rev-vdW-DF2 gives H in place of one Mo atom 2.4 Å below the Si-terminated hexagonal MoSi2(10-11) surface (H sits at the side of the vacancy, whose formation is included) a Δz of H from the topmost clean-surface atoms (positive outward) of -1.55 Å, an off-site displacement of H of 1.52 Å, a distance between H and the closest Mo atom of 1.74 Å, a distance between H and the closest Si atom of 1.96 Å, a H Bader charge of -0.33 e and a max. host atom displacement of 0.29 Å.

rev-vdW-DF2 predicts that a single H_Ir defect on a site 4.6 Å under the stepped (211) surface of Ir (H at the side of the vacancy, vacancy formation included) has a Δz of H from the topmost clean-surface atoms (positive outward) of -5.75 Å, an off-site displacement of H of 1.19 Å, a distance between H and the closest Ir atom of 1.82 Å, a H Bader charge of -0.02 e and a max. host atom displacement of 0.07 Å.